DFT results

amorphous InGaZnO4, O atom (bonded to 1 Ga and 3 Zn; to 1 Ga and 2 Zn without the defect; 3.89 Å from the defect) at interstitial H (charge +1; as a hydroxyl; nearest metals Zn at 2.3 Å, Zn at 2.3 Å, Zn at 2.5 Å, In at 2.6 Å and Ga at 2.9 Å); DFT-r2SCAN (remark: not checked against measurements; a learned potential made the glass; without the cell's charged background, about 0.2 eV higher per unit of positive charge; with the core hole its sign may differ); initial-state O 1s core-level binding energy shift relative to the O average in the defect-free film: 0.74 eV; defect-induced initial-state shift in the O 1s binding energy of the same atom: 0.37 eV